| Crystal | Symmetry | Functional | Remark | Energy of mixing from MgTe and MgS in the P42/mnm structure [meV/atom] |
|---|---|---|---|---|
| Mg4Te3S | Amm2 | LDA (VWN) | doubtful: it includes the strain energy of another functional's geometry | 31.45 |